DFT results

PBEsol+DMFT predicts that tetragonal NiRuTi2As2 (No. 122) has a largest screened d-shell local moment in the paramagnetic phase of 0.031 μ_B and a maximum instantaneous local moment of a d shell of 1.570 μ_B.
PBEsol+DMFT gives Y2Mn3CoPb4 (P-4m2) (remark: not the ground state) a largest screened d-shell local moment in the paramagnetic phase of 3.729 μ_B and a maximum instantaneous local moment of a d shell of 3.833 μ_B.
PBEsol+DMFT gives monoclinic VSi4C4Sn (No. 8) (on the lattice of PbSi4C4Sn) a largest screened d-shell local moment in the paramagnetic phase of 1.020 μ_B and a maximum instantaneous local moment of a d shell of 2.024 μ_B.
PBEsol+DMFT gives tetragonal Al3CuRu (No. 107) (+6.75% shear strain between [110] and [001]) a largest screened d-shell local moment in the paramagnetic phase of 0.074 μ_B, a maximum instantaneous local moment of a d shell of 1.367 μ_B and a mass enhancement factor of 1.045.
PBEsol+DMFT gives Co2GaGe (Fm-3m) (on the lattice of Co2AlGe) a largest screened d-shell local moment in the paramagnetic phase of 0.333 μ_B, a maximum instantaneous local moment of a d shell of 1.363 μ_B and a mass enhancement factor of 1.629.
PBEsol+DMFT predicts that trigonal RhGe4 (No. 152) has a largest screened d-shell local moment in the paramagnetic phase of 0.041 μ_B, a maximum instantaneous local moment of a d shell of 1.191 μ_B and a mass enhancement factor of 1.014.
PBEsol+DMFT predicts that monoclinic VHf2Te6 (No. 12) has a largest screened d-shell local moment in the paramagnetic phase of 1.858 μ_B, a maximum instantaneous local moment of a d shell of 2.433 μ_B and a mass enhancement factor of 2.670.
PBEsol+DMFT gives monoclinic FePSe (No. 14) a largest screened d-shell local moment in the paramagnetic phase of 0.058 μ_B and a maximum instantaneous local moment of a d shell of 1.594 μ_B.
PBEsol+DMFT predicts that tetragonal VScNO (No. 123) (on the lattice of LuVNO) has a largest screened d-shell local moment in the paramagnetic phase of 2.835 μ_B and a maximum instantaneous local moment of a d shell of 2.940 μ_B.
PBEsol+DMFT predicts that Mn4IrPdNi2 (Cmmm) (at 10 GPa) has a largest screened d-shell local moment in the paramagnetic phase of 1.907 μ_B, a maximum instantaneous local moment of a d shell of 2.682 μ_B and a mass enhancement factor of 3.671.
PBEsol+DMFT gives ScNi4Li (F-43m) a largest screened d-shell local moment in the paramagnetic phase of 0.104 μ_B, a maximum instantaneous local moment of a d shell of 1.002 μ_B and a mass enhancement factor of 1.465.
PBEsol+DMFT predicts that monoclinic CuNiCo2 (No. 11) has a largest screened d-shell local moment in the paramagnetic phase of 0.975 μ_B, a maximum instantaneous local moment of a d shell of 1.632 μ_B and a mass enhancement factor of 2.413.
PBEsol+DMFT gives orthorhombic AlTiO3 (No. 62) (+3% uniaxial strain along [010]) a largest screened d-shell local moment in the paramagnetic phase of 0.970 μ_B and a maximum instantaneous local moment of a d shell of 1.318 μ_B.
PBEsol+DMFT predicts that tetragonal InPd2Hf (No. 123) (-1.5% uniaxial strain along [100]) has a largest screened d-shell local moment in the paramagnetic phase of 0.015 μ_B, a maximum instantaneous local moment of a d shell of 0.776 μ_B and a mass enhancement factor of 1.011.
PBEsol+DMFT gives hexagonal Ga3CoSc3Ge2 (No. 189) a largest screened d-shell local moment in the paramagnetic phase of 0.091 μ_B, a maximum instantaneous local moment of a d shell of 1.388 μ_B and a mass enhancement factor of 1.066.
PBEsol+DMFT predicts that L10 CoNi (P4/mmm) (started as Cmmm) has a largest screened d-shell local moment in the paramagnetic phase of 1.022 μ_B, a maximum instantaneous local moment of a d shell of 1.670 μ_B and a mass enhancement factor of 2.442.